Simulation summary

- cubic BN in F-43m, #216, Cr_B, charge 0, spin 3/2, about C2v symmetry, nucleus: Cr with 4 N at 1.81 to 1.82 Å, part of the defect and with the most spin: HSE06 hybrid DFT (remark: transition-metal guests' couplings missed their lab check; the orbital term is left out, and may be large) isotropic ⁵³Cr hyperfine coupling constant 16.2 MHz, b(⁵³Cr) (hyperfine convention A∥ = a_iso + 2b) 5.28 MHz
- monoclinic ZrO2 in P21/c, #14, Cr_Zr, charge -2, spin 2, about C1 symmetry, nucleus: Cr with 4 O at 1.98 to 2.12 Å, part of the defect and with the most spin: HSE06 hybrid DFT (remark: transition-metal guests' couplings missed their lab check; the orbital term is left out, and may be large) isotropic ⁵³Cr hyperfine coupling constant 15.9 MHz, b(⁵³Cr) (hyperfine convention A∥ = a_iso + 2b) -5.18 MHz